DFT results

Sn3HfO8 (space group C222) | hybrid DFT (HSE06) | K_0 178 GPa
Rh3Ni3Ag2Al8 (space group P4/mmm), lattice fixed to that of Rh3Ni3Cu2Al8 | DFT (r2SCAN) | K_0 219 GPa
InAl2GaP3Sb (space group Imm2) | PET-OMat-S (machine-learned potential) | K_0 62 GPa
HfPd8 (space group I4/mmm) | DFT (PBEsol) | K_0 201 GPa
RbK2Cu3Sb2 (space group R-3m), lattice fixed to that of RbK2Cu3As2 | PET-MAD-S 1.6 (machine-learned potential) | K_0 40 GPa
ZnAl2GeN4 (space group I-42m) | DFT (PBEsol) | K_0 193 GPa
ordered Cs0.75Rb0.25Cl (space group Im-3m) | DFT (PBEsol) | K_0 19 GPa
NbIr3Al2 (space group P4/mmm) | PET-MAD-S 1.6 (machine-learned potential) | K_0 222 GPa